Relaxed structures from a DFT study of the aqueous cleavage of the Nb-N bond of NbO(OH)2-NHNbO(OH)2 (a cluster model of the oxidised surface of a nitride of Nb) by H2O2 (keeping its O-O bond); 3 further explicit waters

They can include metastable forms and fragments. Learned potentials proposed many of the starting structures.

An intermediate (13 H, 1 N, 2 Nb and 11 O atoms, singlet), relaxed in B3LYP-D4 in a continuum of water:
27
pbc="F F F"
O -0.5 -2.15 -0.688
Nb 0.957 -1.278 -1.087
O 0.068 0.579 -1.918
O 1.143 -1.677 -2.981
N 0.95 0.13 0.602
Nb -0.888 0.914 1.573
O -2.889 0.949 2.695
O -0.973 -0.95 2.301
O -0.076 1.753 2.871
O -0.649 2.171 0.001
O -1.922 2.396 0.662
O -2.369 -0.262 -0.016
O 2.963 0.037 -1.6
O 2.265 -2.422 -0.25
H -0.393 1.221 -1.297
H 1.699 -1.148 -3.574
H 1.463 -0.359 1.343
H -1.872 -1.038 -0.359
H -0.891 -1.688 1.678
H 2.798 0.85 -2.103
H -2.586 0.272 -0.796
H 1.532 0.938 0.363
H -3.217 1.824 2.961
H -2.905 0.399 3.496
H 3.538 0.303 -0.864
H -0.467 0.486 -2.721
H 3.219 -2.246 -0.292

An intermediate (13 H, 1 N, 2 Nb and 11 O atoms, singlet), relaxed in B3LYP-D4 in a continuum of water:
27
pbc="F F F"
O 1.56 -1.467 3.062
Nb 1.773 -1.168 1.365
O 1.611 -2.977 0.687
O 3.69 -0.772 1.357
N -0.377 -0.821 0.914
Nb -1.385 0.025 -0.873
O -0.232 1.638 -0.33
O -0.307 -0.745 -2.028
O -2.8 1.247 0.703
O -2.663 -1.434 -0.377
O -3.181 -0.597 -1.449
O -2.099 1.652 -2.27
O 2.137 -0.779 -1.001
O 1.553 1.016 1.319
H 1.684 -3.141 -0.267
H 4.132 -0.363 0.597
H -0.793 -1.742 1.081
H 2.372 1.516 1.178
H -2.355 1.66 1.46
H 2.556 0.07 -1.209
H -2.665 1.385 -3.014
H -0.725 -0.245 1.689
H -1.41 2.229 -2.639
H 1.281 -0.782 -1.508
H -0.662 2.49 -0.171
H -3.538 0.741 1.078
H 0.842 1.366 0.646

An intermediate (13 H, 1 N, 2 Nb and 11 O atoms, singlet), relaxed in B3LYP-D4 in a continuum of water:
27
pbc="F F F"
O -1.062 1.169 -2.23
Nb 0.247 2.128 -1.584
O -0.395 3.911 -1.128
O 1.261 2.692 -3.143
N -0.039 1.694 0.592
Nb -0.839 -0.183 1.436
O -0.346 0.092 3.081
O -1.301 -1.076 -0.753
O 1.149 -0.745 0.704
O -2.799 -0.464 1.649
O -2.49 0.898 1.238
O -0.936 -2.418 1.707
O 1.209 -3.47 0.479
O 1.819 0.93 -1.098
H -1.279 4.076 -0.764
H 2.157 3.061 -3.111
H 0.868 1.862 1.041
H -1.294 -0.338 -1.412
H 1.505 -0.171 -0.057
H 1.066 -3.93 -0.365
H -0.192 -2.954 1.327
H -0.648 2.434 0.95
H -1.051 -2.706 2.626
H 1.871 -3.995 0.957
H -2.186 -1.468 -0.803
H 1.325 -1.693 0.501
H 2.382 0.662 -1.84

An intermediate (13 H, 1 N, 2 Nb and 11 O atoms, singlet), relaxed in B3LYP-D4 in a continuum of water:
27
pbc="F F F"
O -0.124 -2.215 -0.172
Nb 0.521 -0.973 -1.198
O -1.169 -0.431 -2.168
O 1.201 -2.008 -2.72
N -0.059 0.813 0.088
Nb -1.778 0.847 1.429
O -3.015 -0.148 2.544
O -0.315 -0.326 2.546
O -1.699 2.41 2.163
O -2.9 1.292 -0.132
O -2.985 -0.145 -0.402
O 2.23 -0.565 2.315
O 1.46 0.875 -2.575
O 2.307 -0.712 -0.341
H -1.149 0.317 -2.784
H 1.64 -1.584 -3.474
H 0.775 1.062 0.629
H -0.587 -0.716 3.39
H 0.701 -0.391 2.472
H 1.012 1.061 -3.415
H 2.347 -0.614 1.324
H -0.211 1.606 -0.543
H 2.708 0.231 2.596
H -3.093 -1.115 2.482
H 1.603 1.742 -2.164
H -2.334 -0.265 -1.187
H 2.913 -0.047 -0.702

An intermediate (13 H, 1 N, 2 Nb and 11 O atoms, singlet), relaxed in B3LYP-D4 in a continuum of water:
27
pbc="F F F"
O -3.149 1.198 0.586
Nb -1.945 0.362 -0.335
O -2.299 -1.516 0.121
O -0.114 -0.298 -1.615
N -0.32 0.308 1.192
Nb 1.394 -1.087 1.593
O 2.776 -2.419 1.242
O 2.002 -0.098 -0.099
O 1.995 -0.303 3.021
O -0.142 -2.822 0.794
O -0.035 -2.346 2.172
O -2.754 0.434 -2.105
O 1.623 2.512 -0.653
O -0.977 2.327 -0.789
H -3.017 -1.743 0.734
H 0.778 -0.239 -1.162
H 0.11 1.238 1.204
H 2.854 -0.405 -0.446
H 2.782 -2.955 0.433
H 2.065 2.71 -1.493
H 0.03 2.43 -0.792
H -0.852 0.266 2.069
H -2.322 0.146 -2.924
H 1.858 1.568 -0.444
H -0.003 0.06 -2.508
H -1.009 -2.404 0.492
H -1.33 3.078 -0.285

An intermediate (13 H, 1 N, 2 Nb and 11 O atoms, singlet), relaxed in B3LYP-D4 in a continuum of water:
27
pbc="F F F"
O -0.145 -2.878 1.484
Nb -0.918 -1.534 0.335
O -0.116 -1.93 -1.169
O -2.718 -2.182 -0.007
N 0.443 0.008 1.061
Nb 1.878 1.333 -0.114
O 2.33 2.325 1.237
O 2.796 2.345 -1.531
O 0.048 2.017 -0.765
O 0.337 0.689 -3.05
O 1.299 -0.007 -2.236
O -1.845 0.393 -0.226
O 3.071 -0.201 0.039
O -2.034 -0.916 2.437
H -0.088 2.977 -0.75
H -3.494 -1.888 0.494
H -0.101 0.671 1.623
H 2.668 2.104 -2.461
H -0.369 -2.963 2.424
H 0.001 1.351 -2.389
H -1.183 1.127 -0.471
H 1.051 -0.468 1.734
H -2.522 0.348 -0.92
H 2.926 -1.036 -0.433
H -2.633 -0.156 2.367
H 0.786 -0.807 -1.913
H -1.467 -0.724 3.2

The products' complex (13 H, 1 N, 2 Nb and 11 O atoms, singlet), relaxed in B3LYP-D4 in a continuum of water:
27
pbc="F F F"
O 2.701 -0.649 1.992
Nb 1.161 0.14 2.003
O -0.929 1.178 1.682
O 0.311 -0.621 3.578
N 1.449 0.944 -0.133
Nb -2.012 0.039 -1.868
O -3.4 0.099 -2.91
O -0.733 -1.216 -2.701
O -1.042 1.721 -1.807
O -2.202 -1.236 -0.3
O -2.7 0.116 0.026
O 1.596 1.936 2.589
O 1.455 -2.076 -1.403
O 0.209 -1.41 0.809
H -0.89 2.121 1.463
H -0.603 -0.387 3.805
H 2.141 1.698 -0.144
H -0.875 -1.47 -3.627
H 2.514 2.241 2.65
H 1.625 -3.016 -1.562
H 0.596 1.32 -0.566
H 1.796 0.216 -0.764
H -1.234 2.461 -2.404
H 0.685 -1.836 -1.983
H 0.733 -1.752 0.022
H -1.615 0.782 1.07
H -0.736 -1.343 0.483

The products' complex (13 H, 1 N, 2 Nb and 11 O atoms, singlet), relaxed in B3LYP-D4 in a continuum of water:
27
pbc="F F F"
O -1.094 1.296 -1.029
Nb -0.026 0.208 -2.604
O 1.441 -0.557 -3.623
O -1.049 -1.292 -2.019
N 1.215 2.131 -2.417
Nb -1.006 -1.335 1.913
O -1.497 -2.624 3.291
O 0.963 -1.067 1.714
O 1.418 -0.289 -0.801
O -2.546 -0.079 1.819
O -1.303 0.618 1.429
O -1.203 -2.297 0.454
O -0.944 0.849 -3.932
O -0.551 -0.112 4.036
H 1.858 2.224 -3.21
H 0.05 -0.536 4.669
H 1.787 2.149 -1.568
H 2.377 -0.193 -0.885
H 2.143 -1.048 -3.168
H -1.07 -1.7 -1.11
H -0.199 0.783 3.909
H 0.642 2.98 -2.407
H 1.237 -0.579 0.138
H -1.206 0.977 -0.063
H 1.371 -0.385 2.27
H -1.186 2.261 -1.03
H -1.622 -2.383 4.222

The reactants' complex (13 H, 1 N, 2 Nb and 11 O atoms, singlet), relaxed in B3LYP-D4 in a continuum of water:
27
pbc="F F F"
O -0.843 -0.037 -2.169
Nb 1.129 -0.32 -1.792
O 1.906 0.071 -3.286
O 0.822 -2.248 -1.567
N 0.627 1.494 -0.638
Nb -0.313 1.546 1.399
O -1.627 2.816 0.746
O -1.252 0.746 2.906
O 0.829 2.593 2.17
O -0.017 -2.652 0.945
O -1.453 -2.618 0.842
O 1.001 -0.238 1.61
O -1.792 0.011 0.231
O 2.628 -0.341 -0.472
H -1.634 -1.656 0.664
H 1.305 -2.9 -2.098
H 1.496 2.027 -0.524
H 0.565 -1.122 1.473
H 0.288 -2.641 -0.008
H -2.724 0.264 0.325
H 1.777 -0.254 0.983
H 0.021 2.077 -1.222
H -1.802 -0.046 2.8
H -1.474 3.771 0.821
H -1.593 -0.018 -0.759
H -1.221 -0.623 -2.844
H 3.354 0.299 -0.537
